DFT results

HSE06 ΔSCF on r2SCAN+rVV10 geometries predicts that an Al atom (in C6H14AlO2; bonded to 2 O, and to 3 O of the surface) of the adsorbed product of the step O-H* + Al(OiPr)3 → O-Al(OiPr)2* + iPrOH on hydroxyl-covered (0001) face of alpha-Al2O3 bearing 15.3 bridged OH groups per square nanometre (coverage 0.73 per nm²) (remark: its lab check passed, but had no case like this; its calibration, in a metal, may not carry over; the product may have lower forms) has a binding energy Eb of the aluminum 2p3/2 level with respect to the vacuum level of the surface without adsorbates (calibrated to one measured line) of 77.83 eV.